## bare Ir(111), ordered monolayer of the thiol C12H10S (R-SH → RS* + ½ H2, R = biphenyl-4-yl), 5.24 molecules per nm², 2 per cell
r2SCAN+rVV10 on rev-vdW-DF2 geometries results
remark: not checked against measurements
surface work function prior to functionalisation: 5.63 eV

## clean tantalum (110) surface, ordered monolayer of the carboxylic acid C12H22O2 (R-COOH → RCOO* + ½ H2, R = undec-10-enyl), 1-molecule cell, 4.35 molecules/nm²
r2SCAN+rVV10 on rev-vdW-DF2 geometries results
remark: not checked against measurements
surface work function prior to functionalisation: 5.01 eV

## clean aluminum (111) surface, ordered monolayer of the phosphonic acid C6H2F5O3P (R-PO(OH)2 → RPO3H* + ½ H2, R = pentafluorophenyl), 2-molecule cell, 3.63 molecules/nm²
r2SCAN+rVV10 on rev-vdW-DF2 geometries results
remark: not checked against measurements
surface work function prior to functionalisation: 4.16 eV